| Formula | Symmetry | System | Functional | Remark | Result |
|---|---|---|---|---|---|
| Si(100)-(2×1) with the dangling bond of each dimer atom saturated by H | - | band of the antisymmetric C-H stretch of CH2 bonded to two C (mixed with the antisymmetric C-H stretch of CH2 bonded to C and Si; one mode per cell) at the reacting site after the step Si-H* + Si(nPr)(OMe)3 → Si-Si(nPr)(OMe)2* + MeOH, 1.2 nm² per periodic cell | r²SCAN+rVV10 | the product may have lower forms | ν̃_harm 3023 cm-1; anharmonic frequency (Morse estimate) 2892 cm-1; harmonic vibrational frequency upon H-to-D isotopic substitution 2236 cm-1 |
| amorphous SiO$_2$ surface with 4.1 OH groups per nm² | - | band of the bend of OH bonded to Si (mixed with the Si-O stretch of OH bonded to Si; motion of the slab's own bonds; the 4th highest in wavenumber of 4 such; one mode per cell) at the reacting site before the step O-H* + SiMe3(NMe2) → O-SiMe2(NMe2)* + CH4, 1.5 nm² per periodic cell | DFT (PBEsol) | such values missed their lab check in r2SCAN+rVV10; one small patch, and a learned potential made the glass; less sure, as it couples to atoms that were held | ν̃_harm 814 cm-1 |
| hydroxylated ($\bar{1}$11) face of monoclinic-phase HfO$_2$ with singly coordinated OH at 2.3 nm⁻² and bridging OH at 2.3 nm⁻² | - | band of the antisymmetric Hf-O stretch of OH bonded to two Hf (mixed with the skeletal bend at Hf bonded to seven O; one mode per cell) at the reacting site after the step O-H* + HfI4 → O-HfI3* + HI, 1.3 nm² per periodic cell | r²SCAN+rVV10 | such values missed their lab check in r2SCAN+rVV10; the product may have lower forms; less sure, as it couples to atoms that were held | ν̃_harm 467 cm-1 |
| beta-silicon nitride | No. 176 | $\mathrm{Ti_{Si}}$-$\mathrm{H_{i}}$ pair, charge +1, C1 symmetry, local vibrational mode: the highest of 4, mainly a stretch of N-H | HSE06 at r²SCAN's lattice | rough, as the stretch pulls hard on its neighbours | ν$_{harm}$ 2591 cm-1 |
| OH/4H-SiC(0001) (1 ML, Si on-top sites) | - | band of the O-H stretch of hydrogen-bonded OH bonded to Si (one mode per cell) at the reacting site after the step O-H* + SiMe3(NMe2) → O-SiMe3* + HNMe2, 1.0 nm² per periodic cell | r²SCAN+rVV10 | an idealized termination; the product may have lower forms | ν̃_harm 3739 cm-1; harmonic vibrational frequency upon H-to-D isotopic substitution 2721 cm-1 |
| germanium (001) (clean, 2x1 reconstruction) | - | band of the symmetric Si-H stretch of SiH2 bonded to Ge and Si (one mode per cell) at the reacting site after the step Si2H6(g) → Si2H5* + H* (at neighbouring atoms of two dimers in one row (bare Ge and bare Ge)), 2.6 nm² per periodic cell | r²SCAN+rVV10 | the product may have lower forms | ν̃_harm 2184 cm-1; anharmonic frequency (Morse estimate) 2106 cm-1; harmonic vibrational frequency upon H-to-D isotopic substitution 1563 cm-1 |